First-principles data

formula; symmetry; case; theory; remark; result; experiment
cubic ZrMoZn4; F-43m, #216; -; DFT (PBEsol); -; "lowest optical phonon at the zone centre (negative if imaginary) 99.95 cm⁻¹; electron-phonon coupling constant λ 0.189; electrons' mean free path at 300 K 8.199 nm"; -
orthorhombic ZrRhPtPd; Pmmm, #47; -; hybrid DFT (HSE06); -; lowest optical phonon at the zone centre (negative if imaginary) 128.0 cm⁻¹; -
monoclinic Ta2NbRu6Pt3; C2/m, #12; at 2 gigapascals; DFT (r2SCAN); -; lowest optical phonon at the zone centre (negative if imaginary) 95.66 cm⁻¹; -
monoclinic MgAg2Al2; C2/m, #12; (001) in-plane biaxial strain of +3.6%, no out-of-plane cell relaxation; PET-MAD-S 1.6 (machine-learned potential); -; lowest optical phonon at the zone centre (negative if imaginary) 62.47 cm⁻¹; -
triclinic AsF4; P1, #1; at 3 gigapascals; MACE-MPA-0+D3(BJ) (machine-learned potential); -; lowest optical phonon at the zone centre (negative if imaginary) 69.56 cm⁻¹; -
CrB-type zirconium monosilicide; -; +3% isotropic strain within the (010) plane; DFT (PBEsol); -; lowest optical phonon at the zone centre (negative if imaginary) 140.8 cm⁻¹; -
c-boron arsenide; -; +3.6% shear deformation between [110] and [001]; DFT (PBEsol); -; "lowest optical phonon at the zone centre (negative if imaginary) 674.8 cm⁻¹; mean lattice thermal conductivity at 300 K 1182 W/(m K); mean lattice thermal conductivity at 300 K with a single isotope of each element 1361 W/(m K)"; unstrained BAs (F-43m): thermal conductivity = 1000 W/(m K)
tetragonal PbCdSn2Sb4; I-4, #82; +0.8% isotropic strain within the (001) plane; DFT (r2SCAN); -; lowest optical phonon at the zone centre (negative if imaginary) 22.99 cm⁻¹; -
Sn3Si7; I-4m2; -; hybrid DFT (HSE06); -; lowest optical phonon at the zone centre (negative if imaginary) 39.69 cm⁻¹; -
rhombohedral Zr3N2; R-3m, #166; uniaxial strain ε = +2.4% along [1-100]; DFT (r2SCAN); -; lowest optical phonon at the zone centre (negative if imaginary) 98.28 cm⁻¹; -
InAlS2; C2/c; -; MACE-MPA-0 (machine-learned potential); -; lowest optical phonon at the zone centre (negative if imaginary) 34.98 cm⁻¹; -
D0a TiCu3; -; uniaxial strain ε = -1% along [100]; DFT (r2SCAN); -; lowest optical phonon at the zone centre (negative if imaginary) 117.5 cm⁻¹; -
BeCuAgGeSe4; I-4; -; DFT (PBEsol); -; lowest optical phonon at the zone centre (negative if imaginary) 51.06 cm⁻¹; -
monoclinic CoTe5; P2/m, #10; -; BEEF-vdW; doubtful; lowest optical phonon at the zone centre (negative if imaginary) -31.98 cm⁻¹; -
orthorhombic R-12; Fdd2, #43; -; r2SCAN+D3(BJ); -; lowest optical phonon at the zone centre (negative if imaginary) 26.65 cm⁻¹; -
L10 TaIr; -; -; optB88-vdW; -; lowest optical phonon at the zone centre (negative if imaginary) 117.2 cm⁻¹; -
monoclinic ordered Sn0.4Ge0.6S0.4Te0.6; Cm, #8; -; DFT (PBEsol); -; lowest optical phonon at the zone centre (negative if imaginary) 34.75 cm⁻¹; -
Mg2ScAg; P4mm; -; DFT (PBEsol); -; "lowest optical phonon at the zone centre (negative if imaginary) 124.7 cm⁻¹; resistivity from phonons at 300 K (in the basal plane) 16.02 μΩ cm; resistivity from phonons at 300 K (along c) 15.73 μΩ cm; electron-phonon coupling constant λ 0.267; electrons' mean free path at 300 K 8.924 nm"; -
monoclinic VB3; C2/m, #12; -; DFT (PBEsol); -; "lowest optical phonon at the zone centre (negative if imaginary) 332.5 cm⁻¹; electron-phonon coupling constant λ 0.192; electrons' mean free path at 300 K 18.71 nm"; -
tetragonal MgHfZn; P4/nmm, #129; -; DFT (r2SCAN); -; lowest optical phonon at the zone centre (negative if imaginary) 95.44 cm⁻¹; -
trigonal BePb2SSe2; P-3m1, #164; -; PET-OMAD-S (machine-learned potential); -; lowest optical phonon at the zone centre (negative if imaginary) -65.08 cm⁻¹; -
BaHfSb2O8; C2/m; -; DFT (r2SCAN); -; "lowest optical phonon at the zone centre (negative if imaginary) -28.52 cm⁻¹; mean electronic relative permittivity 3.324; long-wavelength refractive index (mean over directions) 1.823"; -
triclinic InPS2Se2; P1, #1; -; PET-MAD-S 1.6 (machine-learned potential); -; lowest optical phonon at the zone centre (negative if imaginary) 62.33 cm⁻¹; -
trigonal ordered Hf0.75Ti0.25P; P3m1, #156; at 7.5 gigapascals; MACE-MPA-0 (machine-learned potential); -; lowest optical phonon at the zone centre (negative if imaginary) 83.56 cm⁻¹; -